DFT results

| Crystal | Space group | System | Functional | Result |
|---|---|---|---|---|
| cubic FeMoO4 | F-43m, no. 216 | tungsten substitutional on molybdenum, 1-in-4 replacement | SOGGA | electronic DOS in a window of about ±0.4 eV centered on the Fermi energy 0.386 states/eV per atom; spin polarization near EF -100 %; total magnetic moment per cell 16 μB; highest spin magnetic moment among all atomic sites 3.504 μB |
| hexagonal YSi2 | P6/mmm, no. 191 | magnesium substitutional on silicon, 1-in-16 replacement | v2-sregTM | electronic DOS in a window of about ±0.4 eV centered on the Fermi energy 0.470 states/eV per atom |
| tetragonal Pd4Ni5 | I4/mmm, no. 139 | - | vdW-DF-cx | electronic DOS in a window of about ±0.4 eV centered on the Fermi energy 1.487 states/eV per atom; spin polarization near EF -59.03 %; highest spin magnetic moment among all atomic sites 0.747 μB |
| rhombohedral MgPt2Zn2Ga2 | R-3m, no. 166 | nickel substitutional on platinum, 1-in-8 replacement | optB88-vdW | electronic DOS in a window of about ±0.4 eV centered on the Fermi energy 0.271 states/eV per atom |
| monoclinic Zr2AuAl2 | C2/m, no. 12 | cadmium substitutional on gold, 1-in-6 replacement | r²SCAN | electronic DOS in a window of about ±0.4 eV centered on the Fermi energy 0.550 states/eV per atom |
| tetragonal Ba2Ag4Sn3Ge | P-4m2, no. 115 | - | r²SCAN | electronic DOS in a window of about ±0.4 eV centered on the Fermi energy 0.457 states/eV per atom |
| tetragonal La2Rh4Ge3Si | P-4m2, no. 115 | neutral lanthanum-site vacancy, supercell of 30 atoms | HSE | electronic DOS in a window of about ±0.4 eV centered on the Fermi energy 0.444 states/eV per atom |
| Al4Zr2C5 | C2/m | - | SG4 | electronic DOS in a window of about ±0.4 eV centered on the Fermi energy 0.175 states/eV per atom |
| monoclinic PtPd3Se8 | C2/m, no. 12 | - | rVV10 | electronic DOS in a window of about ±0.4 eV centered on the Fermi energy 0.408 states/eV per atom |
| hexagonal LaPdNi3B | P6/mmm, no. 191 | - | r²SCAN | electronic DOS in a window of about ±0.4 eV centered on the Fermi energy 0.439 states/eV per atom |
| tetragonal La2RuNi3Si4 | P-4m2, no. 115 | - | r²SCAN | electronic DOS in a window of about ±0.4 eV centered on the Fermi energy 0.459 states/eV per atom |
| orthorhombic V2FeGa | Ama2, no. 40 | - | DFT-LDA | electronic DOS in a window of about ±0.4 eV centered on the Fermi energy 0.779 states/eV per atom |